When tetragonal Ir2MnGa intermetallic (space group P4/mmm) (keeping the Ir2ZnGa lattice) is calculated with PBEsol, the net spin moment is 1.0 μB per atom.
When cubic lithium barium titanium oxide LiBa2TiO6 (space group Fm-3m) (keeping the LiBa2RuO6 lattice) is calculated with HSE06, the net spin moment is 0.3 μB per atom.
We ran optB88-vdW on orthorhombic manganese aluminum silicide Mn2AlSi (space group Immm) and found that its net spin moment is 1.0 μB per atom.
We ran MN15-L on Ba2RuTaO6 (space group Fm-3m) and found that its net spin moment is 0.1 μB per atom.
We ran vdW-DF on MoS2 (space group R-3m) (on the lattice of HfS2) and found that its net spin moment is 0.0 μB per atom.
When tetragonal titanium niobium cobalt silicide TiNbCoSi2 (space group I-4m2) is calculated with PBEsol, the net spin moment is 0.3 μB per atom.
We ran HSE12s on RbFeSe2 (space group C2/c) and found that its net spin moment is 0.0 μB per atom.
When cubic NbFe4Pd intermetallic (space group F-43m) is calculated with WC, the net spin moment is 1.2 μB per atom.